First-principles data

H-covered Si(001)-2×1 with rebonded SB steps, reaction Si2H6(g) + H* → SiH3* + SiH4(g) (exchange with a surface group; the molecule's Si atom gives one of its own H atoms to the leaving group, and takes the surface's) at a surface Si atom that is rebonded to a step, 4.73 nm² cell by r2SCAN+rVV10 -> length of the newly formed Si-Si bond in the product 2.34 Å, d_Si-H (new bond, final state) 1.49 Å